First-principles data

Task: estimate the DFT-r2SCAN result for a V$_{5}$Mo$_{4}$Rh(101) slab (P4/mmm) (11.9 Å film).
Answer: calculated bandgap 0.0 eV